Computed values

| Compound | Symmetry | System | Theory | Remark | Work function [eV] |
|---|---|---|---|---|---|
| LaNiCu2 | P-1 | (001) surface, 6.0 Å film | PBEsol | - | 4.3 |
| MoPtNi2 | I-4m2 | (100) surface, 5.4 Å film | r²SCAN+rVV10 | - | 5.0 |
| tetragonal Ti-Ag compound Ti4Ag3(110) slab | I4/mmm | film 4.1 angstroms in thickness | r²SCAN | - | 3.8 |
| orthorhombic Pt-Ag-Zn compound Pt5AgZn6(010) slab | Cmmm | film 18.0 angstroms in thickness | HSE06 | - | 4.6 |
| cubic Sr-Ag-Bi compound Sr2AgBi(110) slab | Fm-3m | film 11.2 angstroms in thickness | PBEsol+D3(BJ) | - | 2.4 |
| LaScNi2Sn2 | P-3m1 | (10-10) surface, 15.3 Å film | HSE06 | - | 4.6 |
| tetragonal Ta-Nb-Mo compound TaNb4Mo5(110) slab | P4/mmm | film 6.8 angstroms in thickness | r²SCAN | - | 4.6 |
| orthorhombic Ti-Ta-Nb-Mo compound TiTaNbMo6(110) slab | Fmm2 | film 8.6 angstroms in thickness | r²SCAN | - | 4.1 |
| Pd-Au-Ag compound PdAu4Ag3 | - | (100) surface slab, approximately 10 Å in thickness, {110}-oriented in the parent tetragonal frame, copper in place of the outermost silver | optPBE-vdW | - | 5.1 |
| tetragonal Sc2HfGe2 (scandium hafnium germanide) | P4/mbm | (100) surface, film 7.1 angstroms in thickness | r²SCAN+SOC | - | 3.6 |
| Hf-In compound Hf5In2 | - | (100) surface slab, roughly 13 Å in thickness, corresponding to a {211} face of the cubic parent | HSEsol+SOC | - | 3.8 |
| tetragonal Ni-Cu-Al compound NiCu2Al(100) slab | I-4m2 | film 7.2 angstroms in thickness | MS-PBEl | - | 4.5 |
| orthorhombic Zr-Ag-Al compound ZrAgAl(100) slab | Cmcm | film 9.3 angstroms in thickness | PBEsol | - | 3.7 |
| rhombohedral Pd-Cu-Sn compound Pd2CuSn4(10-11) slab | R-3m | film 3.7 angstroms in thickness | r²SCAN | - | 4.4 |
| Pt3TeSe5 | - | Bi substituting for Te in a sheet, 1 in 4 | HSE06 | doubtful | 5.9 |
| monoclinic Co-Pt-Pd compound Co3PtPd2(100) slab | C2/m | film 10.9 angstroms in thickness | r²SCAN | - | 4.6 |
| C14 YRu2(10-10) slab | - | film 4.5 angstroms in thickness | HSE06 | - | 3.0 |
| Pt-Ga compound Pt3Ga | - | (101) surface slab, thickness ≈ 9 Å, Ni substituted for the outermost Pt | HSE06 | doubtful | 4.7 |
| orthorhombic Cr-Ru compound CrRu3(100) slab | Imm2 | film 8.0 angstroms in thickness | r²SCAN+rVV10 | doubtful: a missing or small moment may come from starting with too little spin, or none | 4.4 |
| monoclinic Ba-Sr-Au compound Ba4SrAu(110) slab | P2_1/m | film 10.6 angstroms in thickness | LDA | - | 0.9 |
| tetragonal Ti-V-Mo-Co compound TiVMoCo(110) slab | P4mm | film 8.5 angstroms in thickness | LDA | - | 4.7 |
| hexagonal Ba-Cu-In compound BaCu2In(10-10) slab | P6_3/mmc | film 11.7 angstroms in thickness | r²SCAN | - | 2.7 |
| Ni2GaP | P21/c | (001) surface, 7.8 Å film | r²SCAN+rVV10 | - | 4.8 |
| cubic Hf-Pd-Cu-Ga compound HfPdCuGa(110) slab | F-43m | film 4.4 angstroms in thickness | r²SCAN | - | 4.2 |
| tetragonal BaYCo4P4 (barium yttrium cobalt phosphide) | P4/mmm | (101) surface, film 7.0 angstroms in thickness | r²SCAN | - | 4.3 |
| tetragonal Ba-Sr-Mg compound Ba2SrMg(110) slab | P4/mmm | film 15.3 angstroms in thickness | HSE06 | doubtful: the differences between the cells may be largely numerical noise or rounding | 2.5 |
| tetragonal TaNb2Ge2 (tantalum niobium germanide) | P4/mbm | (100) surface, film 6.8 angstroms in thickness | r²SCAN | - | 4.3 |
| BaYIn2 | P4/mmm | (110) surface, 11.0 Å film | r²SCAN | - | 3.1 |
| Pt4CuGa | C2/m | (100) surface, 22.0 Å film | vdW-DF2 | - | 5.5 |
| cubic V-Ir compound V3Ir(110) slab | Fm-3m | film 10.5 angstroms in thickness | vdW-DF-cx | - | 4.9 |
| orthorhombic Hf2ZrCN2(010) slab | Immm | film 11.4 angstroms in thickness | optB88-vdW | - | 2.9 |
| rhombohedral Ni-Ag-Cu compound NiAg2Cu4(11-20) slab | R3m | film 5.3 angstroms in thickness | HSE06 | doubtful | 4.1 |